First-principles data

Compound; Space group; Method; Bulk modulus [GPa]
CsCaSbBr6; P312; DFT-PBEsol; 11